Boltzmann equation in PET-MAD, on a structure that the potential relaxed and DFT didn't predicts that Al2As4SiZn (I-42m) (temperature: 300) has a mean lattice thermal conductivity at 300 K by the Boltzmann equation in a learned potential of 32.61 W/(m K), a lattice thermal conductivity in its best direction at 300 K by the Boltzmann equation in a learned potential of 32.98 W/(m K), a lattice thermal conductivity in its worst direction at 300 K by the Boltzmann equation in a learned potential of 31.88 W/(m K), a ratio of the best direction's lattice thermal conductivity to the worst's at 300 K by the Boltzmann equation in a learned potential of 1.03, a mean lattice thermal conductivity with one isotope of each element at 300 K by the Boltzmann equation in a learned potential of 34.00 W/(m K) and a mean width of the phonons, as a share of their frequency, at 300 K by the Boltzmann equation in a learned potential of 0.40 %.
Boltzmann equation in PET-MAD, on a structure that the potential relaxed and DFT didn't predicts that lithium zinc arsenide (F-43m) (temperature: 300) has a mean lattice thermal conductivity at 300 K by the Boltzmann equation in a learned potential of 6.55 W/(m K), a lattice thermal conductivity in its best direction at 300 K by the Boltzmann equation in a learned potential of 6.55 W/(m K), a lattice thermal conductivity in its worst direction at 300 K by the Boltzmann equation in a learned potential of 6.55 W/(m K), a ratio of the best direction's lattice thermal conductivity to the worst's at 300 K by the Boltzmann equation in a learned potential of 1.00, a mean lattice thermal conductivity with one isotope of each element at 300 K by the Boltzmann equation in a learned potential of 6.74 W/(m K) and a mean width of the phonons, as a share of their frequency, at 300 K by the Boltzmann equation in a learned potential of 1.38 %.